{"formula": "LaYSeS", "sg": "R3m", "case": "Hf substituting for Y, 1 in 7", "xc": "DFT-r2SCAN", "lattice constant a [Å]": 4.066, "lattice constant c [Å]": 20.40, "mean distance from the doped site to its 6 nearest neighbours [Å]": 2.733, "change in volume per atom [%]": -1.435}
{"formula": "SnSiGe2", "sg": "Amm2", "case": "neutral Sn vacancy (next to 4 Ge), 32-atom cell, from the pure elements", "xc": "DFT-r2SCAN", "remark": "doubtful: the cell, or its vacuum, may be too small for this result", "formation energy [eV]": 2.50}
{"formula": "intermetallic MnNi₃Ga", "sg": "#15", "xc": "DFT-PBEsol", "volume [Å³ per atom]": 11.2}
{"formula": "hafnium nickel silicide Hf₄NiSi", "sg": "#124", "case": "(101) slab, 4.0 Å thick", "xc": "DFT-r2SCAN", "mean distance to the nearest neighbour [Å]": 2.604, "distance between the film's outermost nuclei [Å]": 2.744, "shortest distance between two atoms [Å]": 2.394}